DFT results

* YGa₃Te₄ (I422, #97): PET-OMat-S (machine-learned potential) average volume per atom 26.9 Å^3/atom